{"formula": "IrNi3Ca2Ge4", "sg": "P-4m2", "case": "193Ir Mössbauer effect", "xc": "r²SCAN", "Ir IS vs. Ir metal [mm/s]": 0.02}
{"formula": "Ni3RhIr", "sg": "P-1", "case": "193Ir Mössbauer spectrum", "xc": "r²SCAN", "Ir IS vs. Ir metal [mm/s]": 0.82}
{"formula": "AgIrF5", "sg": "C2/c", "case": "193Ir Mössbauer spectrum", "xc": "r²SCAN", "Ir IS vs. Ir metal [mm/s]": -1.92}
{"formula": "Na2MnIr2S6", "sg": "C2/m", "case": "193Ir Mössbauer spectrum", "xc": "r²SCAN", "Ir IS vs. Ir metal [mm/s]": -0.85}
{"formula": "Sn3IrS8", "sg": "C2/m", "case": "193Ir Mössbauer spectrum", "xc": "r2SCAN+rVV10", "Ir IS vs. Ir metal [mm/s]": -0.67}
{"formula": "IrFe3Ta2", "sg": "P63/mmc", "case": "193Ir Mössbauer effect", "xc": "r²SCAN", "Ir IS vs. Ir metal [mm/s]": 1.74}
{"formula": "IrBa4I2Br", "sg": "P2/m", "case": "193Ir Mössbauer effect", "xc": "r2SCAN+rVV10", "Ir IS vs. Ir metal [mm/s]": 2.94}
{"formula": "IrCo3Hf2", "sg": "R-3m", "case": "193Ir Mössbauer effect", "xc": "r²SCAN", "Ir IS vs. Ir metal [mm/s]": 1.48}
{"formula": "Np2Ir3Zn", "sg": "R-3m", "case": "193Ir Mössbauer spectrum", "xc": "r²SCAN", "Ir IS vs. Ir metal [mm/s]": 0.83}
{"formula": "Ir2Mg3Sr2", "sg": "C2/m", "case": "193Ir Mössbauer effect", "xc": "r²SCAN", "Ir IS vs. Ir metal [mm/s]": 1.17}
{"formula": "In5Ir2Y", "sg": "Immm", "case": "193Ir Mössbauer effect", "xc": "r²SCAN", "Ir IS vs. Ir metal [mm/s]": -0.11}
{"formula": "IrTm3", "sg": "Pnma", "case": "193Ir Mössbauer effect", "xc": "r²SCAN", "Ir IS vs. Ir metal [mm/s]": 2.76}
{"formula": "Hf6IrIn2", "sg": "P-62m", "case": "193Ir Mössbauer spectrum", "xc": "r²SCAN", "Ir IS vs. Ir metal [mm/s]": 2.53}
{"formula": "IrSb3S6", "sg": "P21/m", "case": "193Ir Mössbauer effect", "xc": "r2SCAN+rVV10", "Ir IS vs. Ir metal [mm/s]": -0.72}
{"formula": "IrMoP", "sg": "Pnma", "case": "193Ir Mössbauer effect", "xc": "r²SCAN", "Ir IS vs. Ir metal [mm/s]": -0.30}
{"formula": "Au2PtIrBa6", "sg": "R3", "case": "193Ir Mössbauer effect", "xc": "r²SCAN", "Ir IS vs. Ir metal [mm/s]": 2.97}